Calculated properties

PtPb, thin film exposing the (101̄0) face, film thickness ~11 Å | PBE (remark: doubtful: the k-mesh, or the interpolation on it, may be too coarse) | DOS near E_F (about ±0.2 eV): 0.491 states/eV per atom
tungsten, (111) surface, t_film = 15.6 Å | r2SCAN+SOC | calculated band gap: 0.00 eV [measured: bulk W (Im-3m): band gap 0 eV (a metal, no gap)]
trigonal Ga₄TeSe₂S (space group #156), neutral antisite Se on the Te sublattice, supercell of 32 atoms | PBE+D3(BJ) | mean radial shift ⟨Δr⟩ of the defect's first neighbours (negative if inward): -0.045 angstrom | maximum host-atom displacement: 0.045 angstrom
tetragonal Ba₂SrPbO (space group #123), Zr dopant on a Sr site, biaxial ε_∥ = +3.6% on (001), 25% Zr | PBE0 (remark: doubtful: differences from other cells or methods may come from unequal k-meshes, smearings or other settings) | net spin magnetic moment per cell: 2 Bohr magnetons | maximum local spin moment: 0.771 Bohr magnetons